Calculated properties

| compound | space group | method | remark | result |
|---|---|---|---|---|
| cubic Mg3Gd | Fm-3m, no. 225 | MS0 | not the ground state | density of electronic states g(E) within roughly 0.4 eV on either side of the Fermi level 0.464 states/eV per atom; spin polarization near E_F 5.72 %; highest spin moment of any atom 7.053 μ_B |
| BaCaCdAsBi | Cmc21 | r2SCAN | - | unit-cell edge length a 4.614 angstrom; b lattice parameter 18.81 angstrom; unit-cell parameter c 7.329 angstrom; volumetric mass density 5.991 g/cm3; avg. NN distance r_NN 3.015 angstrom; closest atom–atom distance 2.823 angstrom |